Computed values

Formula & Method & Remark & Δ$_r$E for separately adsorbed species [eV] \\
\hline
decomposition of adsorbed C$_6$H$_6$ to an adsorbed CCHCHCHCHCH ring and an adsorbed hydrogen atom on Ru(10-15) & optB88-vdW//rev-vdW-DF2 & not checked against measurements & -0.13 \\
reaction MoCp(CO)2(NO)* + H* → Mo(CO)2(NO)* + CpH* on Mo(321) & r²SCAN+rVV10//rev-vdW-DF2 & this method puts whole depositions too far uphill & 0.24 \\